Calculated properties

binary-encounter-Bethe (BEB) theory on G0W0 levels//ωB97X-D3(BJ) gives gaseous BMe2(dmae) (name: (2-dimethylaminoethoxy)dimethylborane) (remark: not checked against measurements) an ionization rate constant Kiz for Maxwellian electrons at Te = 2 eV of 4.9e-16 m³/s, an ionization rate constant Kiz for Maxwellian electrons at Te = 3 eV of 4.2e-15 m³/s, an ionization rate constant Kiz for Maxwellian electrons at Te = 5 eV of 2.9e-14 m³/s and an ionization rate constant Kiz for Maxwellian electrons at Te = 10 eV of 1.6e-13 m³/s. r2SCAN+rVV10 gives Ba-substituted Ruddlesden-Popper Sr₄Ti₃O₁₀ (2 Ba on Sr sites per 2 f.u.) (lowest arrangement found, stress-free, space group Cm, the ideal Ruddlesden-Popper cell's axes a ≤ b) (remark: this method missed its lab check; functionals disagree on whether it's polar; the cell is polar, so this may be a frozen ferroelectric's response) a soft-mode frequency along the a axis of 42 cm^-1, a soft-mode frequency along the b axis of 42 cm^-1, a soft phonon frequency for polarization along c of 244 cm^-1, an a-axis soft-mode contribution normalized to the a-axis ionic dielectric constant of 0.49, a fractional soft-mode contribution to ε_ion along b of 0.49 and a soft-mode fraction of the ionic dielectric tensor component ε_ion,cc of 0.48. optB86b-vdW on r2SCAN geometries predicts that the Feᵢ defect in niobium diboride (NbB₂) (P6/mmm) (remark: not checked against measurements; it pushes an atom of B off its site) has a solution energy of Fe relative to bulk Fe of 4.81 eV. rev-vdW-DF2 gives the band of the O-H stretch of OH bonded to Hf and Zr (one mode per cell) at the reacting site after the step Zr-O-H* + HfCl4 → Zr-O-HfCl3* + HCl (earlier: ZrCl4 binds at O-H and loses Cl as HCl, then H2O replaces the grafted group's Cl with OH, releasing HCl (three times)) on Q³ α-cristobalite SiO₂(101) surface (4.9 SiOH nm⁻²) (1.6 nm² cell) (remark: the product may have lower forms) an average bond length for the stretching mode of 0.973 Å.